Computed values

Q: What does TASK give for V_O + N near the interface of a-HfO₂ on a-In₂O₃ (depth in a-In₂O₃ = 1.3 Å, relative to interface 1) (remark: one site in one model; one charge is only metastable; the glass itself may hold the carrier; includes a wider rearrangement of the stack; an unsure charge correction; the same calculation in HSE06 missed its lab check)?
A: The transition level above valence band of amorphous In2O3 (+3/+2) is 2.40 eV.